At the optB88-vdW//rev-vdW-DF2 level, the reaction Ru(PF2)* → Ru* + PF2* on Ru(0001) (remark: this method puts whole depositions too far uphill) shows a ΔE_rxn (species adsorbed separately) of -0.13 eV.